rev-vdW-DF2 predicts that the band of the symmetric Si-C stretch of CH3 bonded to Si (mixed with the symmetric Si-O stretch of O bonded to two Si; one mode per cell) at the reacting site before the step O-SiMe3* + AlCl3 → O-AlCl2* + SiMe3Cl (earlier: SiMe3(NMe2) binds at O-H and loses NMe2 as HNMe2) on α-cristobalite SiO2(101) surface with 4.9 single silanol groups per nm² (supercell cross-section 1.6 nm²) (remark: not checked against measurements; less sure, as it couples to atoms that were held) has an I_IR per cell (E ⊥ surface) of 4.4 km/mol.

r2SCAN on HSE06 geometries gives B on N's site next to B on N's site in h-BN in P63/mmc (at the measured lattice, charge -1, spin 1/2, about Cs symmetry, nucleus: N with 3 B at 1.44 to 1.45 Å, 3.61 Å from the atom with the most spin, mean of 2 alike) a quadrupolar coupling constant C_Q for nitrogen-14 of -0.08 MHz and a Voronoi spin population of the atom of 0.010 electrons.

PBEsol on r2SCAN geometries gives a Zr dopant on a Ni site (ZrNi) in Al3Ni2 in P-3m1, no. 164 (remark: not checked against measurements) a dissolution energy of Zr with elemental bulk Zr and Ni as reference states of 2.67 eV.

ωB97M-V/SMD//B3LYP-D4 predicts that the aqueous oxidation of the Si-Si bond of SiF3-SiH3 (a cluster model of silicon) by H2O2 with F⁻ (3 further explicit waters, etchant at 1 mol/L, its parts already together, multistep oxidation) (remark: this method missed its lab check; no saddle was found, so a constrained structure stands in for it) has a ΔE_elec of TS1 (Si-F formation) vs. separated reactants of -19.5 kJ mol⁻¹.

r2SCAN+rVV10 predicts that the reaction Hf-O + CH3OH → Hf-OCH3 + H-O of one molecule with one Hf-O bond in non-crystalline HfSiO4 (barrier top at a typical 2.19 Å bond, attacked Hf 7-fold coordinated by O, leaving O bound to 1 Si and 2 Hf at 87° and 136° to the bond) (remark: a learned potential made the glass; other bonds change too; the attacked bond doesn't fully break) has an imag. freq. (rest of host fixed) of 1404 cm-1, a leaving-group distance d(Hf–O_lg) at the attacked Hf of 2.39 Å, an internuclear distance r between the attacked hafnium and the oxygen of the attacking molecule of 2.18 Å, a r(O_mol···H_transferred) of 1.31 Å and a distance between the leaving O and the transferred H of 1.27 Å.

r2SCAN+rVV10 predicts that Mg+Ge co-substituted AlN in the zinc blende structure (cation site fractions: Mg 16.7%, Ge 16.7%) (zero stress, one Al32Mg8Ge8N48 special quasirandom structure (SQS)) has an average QTAIM atomic charge of Al of 2.49 e, an average QTAIM atomic charge of Ge of 2.04 e, an average QTAIM atomic charge of Mg of 1.69 e and an average QTAIM atomic charge of N of -2.28 e.

DFT-PBEsol gives the band of the C-H stretch of CH3 bonded to three Mo (the higher in wavenumber of 2 such; one mode per cell) at the reacting site after the step Pt(MeCp)Me3 → Pt(MeCp)Me2* + Me* on bare Mo(110) (1.1 nm² cell) (remark: not checked against measurements; other bonds also changed, which the equation doesn't show; the product may have lower forms) an I_IR per cell (E ⊥ surface) of 0.1 km/mol.

HSE06-D3(BJ)//r2SCAN+rVV10 with a ωB97M-V cluster correction predicts that the etch step (*Si)2(*SiH)Si• + CHF3(g) → (*Si)2(*SiH)SiF + CHF2(g) (the dangling bond taking F from CHF3) on Si(100)(2×1) with two H atoms per dimer (one on each Si) (supercell cross-section 1.18 nm²) (remark: r2SCAN+rVV10 missed its lab check on barriers; semilocal DFT tends to lower or remove radicals' barriers) has a barrier height ΔE‡ above the adsorbed pre-reaction complex of 1.52 eV, an E(TS) − E(separated reactants) of 1.37 eV, an activation energy of the reverse reaction starting from the adsorbed products of 1.85 eV and an overall activation barrier including desorption (largest uphill energy difference from any state to a later one) of 1.52 eV.

DFT-r2SCAN gives the 13 non-hydroxyl O atoms (those within 4 Å of the defect) at interstitial H (charge -1; as a hydroxyl; nearest metals Ga at 2.3 Å, Zn at 2.3 Å, Zn at 2.6 Å, Zn at 2.7 Å and Zn at 2.8 Å) in amorphous In-Ga-Zn oxide (In:Ga:Zn = 1:3:6) (remark: not checked against measurements; a learned potential made the glass; metals trap two of the electrons, and in HSE06 such forms are almost never as stable as charge +1; without the cell's charged background, about 0.2 eV higher per unit of positive charge) a mean initial-state ΔE_B(O 1s) relative to the same atoms with no defect of -0.11 eV.

r2SCAN on r2SCAN+rVV10 geometries predicts that an F atom (in F3Si; bonded to Si, and to Hf of the surface) of reacted SiF4 (split into F3Si (on Hf and O) and F (on Hf)) on fluorinated monoclinic HfO2(001), with 7.6 bridging F per nm² (coverage 0.95 per nm²) (remark: one of several forms of this termination; the surface is metastable, as it has a lower form; other products may be lower) has a F Bader charge (ground state) of -0.83 e, a Bader charge of F with the core hole (hole charge included) of -0.03 e and an extra electrons in the adsorbate's Bader volumes with the core hole relative to the ground state (overestimate of charge transfer) of 0.14.

HSE06 on r2SCAN+rVV10 geometries predicts that polar orthorhombic (Pca21) HfO2 with N on 3.12% of the anion sites and compensating vacancies on 1.56% of the O sites (biaxially strained (+2%) (111) film, Hf32O61N2 cell, single-domain reversal with the polar and non-polar spacer layers swapping roles) (remark: another path to the same state is lower) has a theoretical energy gap (at the transition state) of 4.49 eV.

DD-PBE0 on HSE06 geometries gives the N–Na complex (NO–NaZn) in zincite (OZn) (charge -1, spin 1/2, about C3v symmetry, nucleus: Zn with 1 N at 1.93 Å and 3 O at 1.98 to 2.01 Å, 1.93 Å from the atom with the most spin, mean of 3 alike) a C_Q(⁶⁷Zn) of -17.3 MHz and a Voronoi spin population of the atom of 0.011 electrons.

DFT-r2SCAN gives substitutional Ga on the Si site near the interface of SiO2 on the polar faces of Al0.25Ga0.75N (amorphous SiO2 on Al0.25Ga0.75N(000-1) (N face), interface no. 2, 2.0 Å from the interface into the SiO2, nearest neighbours 1 N + 3 O) (remark: one site in one model; one charge is only metastable; not converged with the cell's size; a broken-symmetry spin state; the same calculation in HSE06 missed its lab check) a thermodynamic charge transition level ε(+1/0) referenced to the Al0.25Ga0.75N valence band maximum of -0.24 eV.

LAK with a full core hole on r2SCAN geometries gives an O atom (neighbours Ga at 1.92 Å (which has 3 O), In at 2.19 Å (6 O), In at 2.21 Å (5 O), In at 2.42 Å (6 O); 2.7 Å from the defect) at an O vacancy (charge 0; the missing O was bonded to 2 In and 2 Ga; nearest metals Ga at 1.6 Å, Ga at 1.7 Å, In at 2.6 Å, In at 2.8 Å and Ga at 3.4 Å) in In-Ga-O in the amorphous phase (In:Ga at. ratio 2:1) (convolved with a 1 eV broadening function, energies calibrated on the observed peak of ZnO) (remark: not checked against measurements; a learned potential made the glass; includes a lasting rearrangement of the glass) an O K-edge absorption cross section at the 1st of 4 peaks of 1.07 Mb, an O K-edge XANES peak height (absolute cross section, 2nd of 4 peaks) of 0.56 Mb, a σ_peak (O K-edge XAS, peak 3 of 4) of 0.52 Mb and an absolute height of the 4th of 4 oxygen K-edge XAS peaks of 0.37 Mb.

DFT-HSE06 gives interstitial H near the interface of SiO2 on GaN(1-100) (2.9 Å into the amorphous SiO2 from interface 2, bonded to 1 O at charge +1, bonded to 2 Ga at charge -1) (remark: one site in one model; this method missed its lab check) an isotropic 1H hyperfine splitting constant of the atom bearing the most spin density, in the 0 charge state of 1452.0 MHz.

rev-vdW-DF2 predicts that Mo(HI)(NH)I* → Mo(NH)I* + HI* on the Mo/N-terminated β-Mo2N(001) surface (remark: this method missed its lab check; the program warned about an electronic state) has a transition-state energy relative to the adsorbed reactant of 0.05 eV.

DFT-HSE06 gives interstitial Mn (Mn(i)) in tetragonal O3PbTi in P4mm, no. 99 (chemical potentials referenced to the elemental phases) (remark: a lower state may be missing; a hybrid suits this metal reservoir poorly; not checked against measurements) a formation energy for E_F in the middle of the band gap of -0.74 eV, a favoured charge state with the Fermi energy at the middle of the band gap of 3 e, a defect formation energy ΔH_D,q (q = +3, E_F = E_V) of -5.41 eV, a defect formation energy ΔH_D,q (q = +2, E_F = E_V) of -3.51 eV and a defect formation energy ΔH_D,q (q = +1, E_F = E_V) of -0.70 eV.

ωB97M-V/SMD//B3LYP-D4 predicts that TS4 of Si-N bond breaking in Si(NHSiH3)(NH2)2-NHSiH3 (SiN_x cluster model) by H2O with NH3 assistance in water (3 further explicit waters, etchant at 1 mol/L, associative path; at this point: Si-N breaks) has a Wiberg bond index of the Si–N bond to the leaving group of 0.22, an IAO net charge q(Si) of the central atom of 1.73 e and an IAO charge on the leaving N of -0.96 e.

DFT (LDA) predicts that monoclinic P21/c ZrO2 co-doped with Al (6.25%) and W (3.12%) on the cation sublattice (zero stress, one Zr29Al2WO64 special quasirandom structure (SQS)) (remark: not checked against measurements) has a relative energy (polar Pca2_1 phase = 0) of -34.4 meV per formula unit.

DD-PBE0 on HSE06 geometries predicts that the Mg–Mg complex (MgAl–MgAl) in theta-Al2O3 in C2/m, no. 12 (charge 0, spin 1, on the Al site with 6 O at a mean 1.93 Å and the Al site with 6 O at a mean 1.93 Å, about Ci symmetry, nucleus: Al with 6 O at 1.87 to 1.96 Å, 1.96 Å from the atom with the most spin, mean of 2 alike) has an e²qQ/h of ²⁷Al of 5.38 MHz and a Voronoi spin population of the atom of -0.006 electrons.

transition-state theory with Eckart tunneling on ωB97M-V//ωB97X-D3(BJ) predicts that the gas-phase abstraction Sc(Me-amd)3 + CH3 → Sc(CH3NC(CH2)NCH3)(Me-amd)2 + CH4 (Me-amd: N,N'-dimethylacetamidinate) (remark: not checked against measurements) has a log₁₀ reaction probability per collision (100 °C, high-pressure limit) of -9.0, a log₁₀ reaction probability per collision (200 °C, high-pressure limit) of -8.2, a log₁₀ reaction probability per collision (300 °C, high-pressure limit) of -7.6 and a log₁₀ reaction probability per collision (400 °C, high-pressure limit) of -7.1.

DFT-r2SCAN gives mode I cleavage on (111) in Al2MgO4 in Fd-3m, no. 227 (spinel, cleaved between planes separated by 0.58 Å, Mg-terminated on one side and Al-terminated on the other) (remark: not checked against measurements) a theoretical cohesive strength for rigid-block separation of 49.3 GPa and an opening displacement at peak traction of 0.6 Å.

HSE06 on r2SCAN geometries gives a Zn atom (bonded to 4 O; 3.82 Å from the defect) at an O vacancy (charge 0; the missing O was bonded to 3 Ga and 1 Zn; nearest metals Ga at 1.6 Å, Ga at 1.7 Å, Ga at 2.1 Å, Zn at 2.4 Å and Ga at 3.1 Å) in Ga-Zn-O in the amorphous phase (Ga:Zn at. ratio 1:2) (remark: such values missed their lab check; a learned potential made the glass; the sign means little, as η is near 1) a ⁶⁷Zn quadrupolar coupling constant C_Q of -26.4 MHz.

r2SCAN+rVV10 gives Y,V-codoped polar orthorhombic HfO2 (Pca2₁) with 6.25% Y and 6.25% V on the cation sites (stress-free cell, one SQS of composition Hf28Y2V2O64, uniform +P to -P reversal, polar ↔ spacer layers) (remark: not checked against measurements; another path to the same state is lower) a barrier height for polarization switching of 51.7 meV per formula unit.

HSE06 band edges on the r2SCAN+rVV10 line-up predicts that the short-circuited ZrB2/wz-Ga0.67Sc0.33N/ZrB2 heterostructure (B-terminated electrodes, all layers (0001)-oriented) (thickness 8 cation layers, zigzag-chain ordering of the minority cation, ZrB2 in the AlB2 structure strained to the film's in-plane lattice, single domain, abrupt interfaces) (remark: this method missed its lab check) has an electron barrier Φ_e at the interface with negative bound polarization charge of 1.60 eV, an E_C − E_F at the interface that the polarisation points towards of 2.60 eV, a hole Schottky barrier height with polarization pointing away from the interface of 2.73 eV and a hole SBH at the interface on the head side of the polarization vector of 1.74 eV.

harmonic transition-state theory on RPBE//rev-vdW-DF2 predicts that the reaction Ir(acac)(CO)2* + O* → Ir(CO)2* + CH3C(O)2CHC(CH3)O* on Ir(100) (acac: acetylacetonate) (remark: only an estimate, as no saddle converged) has a log10(k_f/s⁻¹) at 200 °C, per site at unit coverages of 5.9, a log10(k_f/s⁻¹) at 300 °C, per site at unit coverages of 7.3, a log10(k_f/s⁻¹) at 400 °C, per site at unit coverages of 8.3 and a lg(k_rev/s⁻¹) at 300 °C, site-normalised, unit coverages of 6.9.

TASK on r2SCAN geometries predicts that MgZnO2 (Pmc21) with W replacing 12.5% of the Mg atoms, i.e. 2.6×10²¹ W atoms per cm³ (ordered alloy, periodic dopants in charge state q = 0, undoped lattice parameters from r2SCAN, w/o SOC) (remark: not checked against measurements; the host is distorted throughout the cell) has a theoretical mean energy of the second-lowest majority-spin in-gap impurity band relative to the VBM of 2.54 eV, a theoretical lower edge of the second-lowest majority-spin in-gap impurity band relative to the valence band maximum of 2.42 eV, a theoretical E_max of the second-lowest majority-spin gap-state band above the VB edge of 2.70 eV, a fractional occupancy of the second-lowest impurity band in the band gap, majority spin of 100 %, a W character of the second-lowest majority-spin impurity band in the band gap of 68 % and a projection of the second-lowest majority-spin in-gap impurity band onto the atoms adjacent to W of 21 %.

PBE0-D3(BJ)/SMD//B3LYP-D4 predicts that HF-induced Si-Br cleavage in Si(SiH3)3-Br (halogen-etched Si cluster model, aqueous) (6 additional explicit H₂O, etchant at 1 mol L⁻¹, associative reaction path) (remark: this method missed its lab check; rough, as its top isn't a saddle) has a Gibbs energy of activation at 25 °C taken as the largest increase from the reactants or any preceding minimum of 37.0 kJ mol⁻¹ and a lg(k/s⁻¹) per bond from Eyring theory at 25 °C and c(etchant) = 1 mol/L of 6.3.

DFT-r2SCAN predicts that Ge-site Pb impurity at the 30-degree Shockley partial dislocation in Ge in Fd-3m, no. 227 (Burgers vector 1/6⟨112⟩, line along ⟨110⟩, glide plane (111), core structure: glide set, with its core atoms paired along the line, one defect per 16.1 Å of line) has a nearest-neighbour distance of Pb in the bulk, charge state 0 of 2.64 Å, a Löwdin atomic charge on Pb in the bulk (q = 0) of 0.17 e and a defect-induced volume change upon relaxation in the bulk, charge 0 of 15.2 Å^3.

DD-PBE0 on HSE06 geometries predicts that an Au dopant on a Ga site (AuGa) in wurtzite GaN (charge -1, spin 1/2, about C3v symmetry, nucleus: Ga with 4 N at 1.95 to 1.96 Å, 5.15 Å from the atom with the most spin) has a ⁶⁹Ga nuclear quadrupole coupling eQV_zz/h of 0.40 MHz and a Voronoi spin population of the atom of 0.004 electrons.

rev-vdW-DF2 predicts that the band of the antisymmetric C-H stretch of CH3 bonded to N (the highest in wavenumber of 3 such; 5 modes per cell) at the reacting site after the step N-H* + Hf(NMe2)4 → N-Hf(NMe2)3* + HNMe2 on β-Si3N4(10-10) with 4.5 NH2 and 4.5 NH per nm² (1.3 nm² cell) (remark: not checked against measurements; the product may have lower forms) has an I_IR per cell (E ⊥ surface) of 19 km/mol.

detailed balance with unit sticking on optB88-vdW//rev-vdW-DF2 gives CH2CO* on NiSi(010) (Ni/Si termination, cell with b < a < c) (remark: the same calculation in rev-vdW-DF2 missed its lab check on binding energies) a log10 of the thermal desorption rate constant k_des in s⁻¹ at 200 °C of -7.7, a log10 of the thermal desorption rate constant k_des in s⁻¹ at 300 °C of -3.2 and a log10 of the thermal desorption rate constant k_des in s⁻¹ at 400 °C of 0.0.